First-principles data

At the PBEsol on HSE06 geometries level, the Ge_i defect in Si-I (charge +1, spin 1/2, about C3v symmetry, nucleus: Si with 4 Si at 2.34 to 2.49 Å and 1 Ge at 2.46 Å, 2.46 Å from the atom with the most spin, mean of 3 alike) (remark: this charge is never the stable one; probably depends on the cell's size) shows a Voronoi spin population of the atom of 0.030 electrons.

According to r2SCAN on HSE06 geometries, a F_O-V_O pair in m-HfO2 (charge -2, spin 1/2, on the O site with 4 Hf at a mean 2.20 Å and the O site with 3 Hf at a mean 2.08 Å, about C1 symmetry, nucleus: Hf with 6 O at 2.13 to 2.32 Å, 3.17 Å from the atom with the most spin) has a Voronoi spin population of the atom of 0.184 electrons.

According to DD-PBE0 on HSE06 geometries, C on N's site next to C on N's site in Si2N2O [Cmc21] (charge +1, spin 1/2, about C1 symmetry, nucleus: Si with 1 O at 1.62 Å, 2 N at 1.71 to 1.72 Å and 1 C at 1.83 Å, 1.83 Å from the atom with the most spin) (remark: this charge is never the stable one) has a Voronoi spin population of the atom of 0.011 electrons.

At the r2SCAN on HSE06 geometries level, a F_i-H_i pair in monoclinic ZrO2 (charge -1, spin 1/2, about C1 symmetry, nucleus: F with 3 Zr at 2.11 to 2.48 Å and 2 O at 2.26 to 2.27 Å, part of the defect, 3.43 Å from the atom with the most spin) (remark: this charge is never the stable one) shows a Voronoi spin population of the atom of 0.003 electrons.

According to r2SCAN on HSE06 geometries, the Nb_Si defect in quartz (SiO2) [P3_221] (charge -1, spin 1, about C2 symmetry, nucleus: Nb with 4 O at 1.97 to 2.02 Å, part of the defect and with the most spin) has a Voronoi spin population of the atom of 1.520 electrons.

At the r2SCAN on HSE06 geometries level, the Ti_Si defect in 4H-SiC (4H polytype, charge -1, spin 1/2, on the quasi-cubic site of Si, about C1 symmetry, nucleus: C with 3 Si at 1.84 to 1.85 Å and 1 Ti at 2.12 Å, 2.12 Å from the atom with the most spin) (remark: not fully relaxed; sensitive to the k-mesh) shows a Voronoi spin population of the atom of 0.019 electrons.

At the r2SCAN on HSE06 geometries level, the N_i defect in InGaZnO4 [P2/m] (Ga and Zn ordered in rows, charge +2, spin 1/2, about Cs symmetry, nucleus: In with 6 O at 2.11 to 2.23 Å, 4.46 Å from the atom with the most spin, mean of 2 alike) shows a Voronoi spin population of the atom of 0.001 electrons.

According to r2SCAN on HSE06 geometries, a C_Si-O_N pair in beta-Si3N4 (charge -2, spin 1/2, on the N site with 3 Si at a mean 1.74 Å, about C1 symmetry, nucleus: Si with 1 O at 1.64 Å, 3 N at 1.75 to 2.08 Å and 1 C at 1.95 Å, 1.95 Å from the atom with the most spin) has a Voronoi spin population of the atom of -0.008 electrons.

According to PBEsol on HSE06 geometries, the V_Ga defect in zinc-blende GaP [F-43m] (charge -2, spin 1/2, about C3v symmetry, nucleus: Ga with 4 P at 2.36 to 2.37 Å, 4.5 Å from the atom with the most spin, mean of 3 alike) has a Voronoi spin population of the atom of 0.000 electrons.

According to DFT-HSE06, Ti on Hf's site in HfZrO4 [Pc] (polar orthorhombic phase, Hf and Zr in alternate (001) planes, charge +2, spin 1, about C1 symmetry, nucleus: Zr with 7 O at 2.10 to 2.23 Å, 2.19 Å from the atom with the most spin) (remark: a lower, rearranged state exists) has a Voronoi spin population of the atom of -0.012 electrons, an atomic s spin population ρs (PAW sphere) of -0.002 electrons, a PAW-sphere p spin population of the atom of -0.001 electrons and a d-orbital spin population in the atom's PAW sphere of -0.009 electrons.

At the PBEsol on HSE06 geometries level, the Cu_Ti defect in anatase (TiO2) (charge 0, spin 3/2, about C2v symmetry, nucleus: Cu with 6 O at 1.96 to 2.02 Å, part of the defect and with the most spin) (remark: a lower, rearranged state exists) shows a Voronoi spin population of the atom of 0.927 electrons.

At the PBEsol on HSE06 geometries level, the Ti_Ga defect in wurtzite GaN (charge 0, spin 1/2, about Cs symmetry, nucleus: Ga with 4 N at 1.94 to 1.95 Å, 3.2 Å from the atom with the most spin, mean of 2 alike) shows a Voronoi spin population of the atom of 0.006 electrons.